Simulation summary

DFT (r2SCAN) predicts that F bound to the C vacancy in W2C (tungsten semicarbide) [P-31m] (lowest-energy C site, F coordinated by 6 W and 1 C, vacancy formation energy included, F referenced to F2 gas and C to the pure element) (remark: not checked against measurements) has a solution energy without ZPE correction of -0.10 eV and an E_sol (with ZPE) of -0.09 eV.
hybrid DFT (HSE06) gives V_O–H complex near the a-HfO2/a-SiO2 interface (z = 2.0 Å into amorphous HfO2, with z = 0 at interface 1) (remark: one site in one model; a metastable level; includes a wider rearrangement of the stack; this method missed its lab check) a thermodynamic transition level ε(0/-1) relative to the valence band maximum of amorphous HfO2 of 4.27 eV.
ωB97X-D3(BJ) predicts that the gas-phase ligand exchange Sb(N(CH3)2)3 + AlH3 → SbH(N(CH3)2)2 + AlH2(N(CH3)2) has an entropy of the singlet transition state relative to the separated reactants at 298 K and 1 bar of -171.1 J/(mol K) and a change in zero-point energy on going from the free reactants to the singlet transition state of 12.3 kJ mol⁻¹.
DFT (r2SCAN) gives Se-substituted cubic BN (F-43m) ([Se] = 5.3×10²¹ cm⁻³, 6.25% of N sites) (periodic dopants in charge state q = 0, undoped lattice parameters from r2SCAN, w/o SOC) (remark: not checked against measurements) a penetration of the Fermi level into the rigid conduction band of the undoped host filled with as many electrons of 1.126 eV and a rigid-band DOS at EF of the host at the same n-type carrier concentration of 8e+21 per eV per cm³.